Calculated properties

At the DFT (PBE) level, InGaAsP (P-4m2) (superlattice with 4/4 periodicity) shows a mass density of 4.820 g/cm^3, a mean nearest-neighbour (NN) spacing of 2.512 Å, a cell parameter a of 4.128 Å, a unit-cell parameter c of 23.49 Å, an average distance from Ga to its 4 nearest neighbors of 2.471 Å and an average distance from In to its 4 nearest neighbors of 2.599 Å.
According to DFT (PBE), Pb2Sn2SeSTe2 (Pm) (superlattice with 2/2 periodicity) has an atomic volume of 31.0 Å³ per atom.
According to DFT (PBE), NiIr (P4/mmm) (superlattice with 1/1 periodicity) has a mass density of 16.34 g/cm^3, a mean nearest-neighbour (NN) spacing of 2.602 Å, a cell parameter a of 2.666 Å, a unit-cell parameter c of 3.588 Å, an average distance from Ir to its 12 nearest neighbors of 2.624 Å and an average distance from Ni to its 12 nearest neighbors of 2.624 Å.
According to PET-OMat-S (machine-learned potential), MoNiCuIr (Pmmm) has an atomic volume of 13.2 Å³ per atom.
At the r²SCAN+rVV10 level, an atomically thin sheet of InGaSe2 (2L, θ = 180°, Se atop Se) shows a computed smallest valence-to-conduction band gap at the same k-point of 1.676 eV.
According to r2SCAN meta-GGA, W2Re (Fmmm) has an atomic volume of 15.6 Å³ per atom.
According to DFT (PBEsol), Hf2Zr2CN3 (Cm) (4 + 4 superlattice) has an atomic volume of 11.8 Å³ per atom.
At the DFT (PBE) level, LaCeCl6 (P-6) shows a magnetic moment of 0.12 μ_B/atom.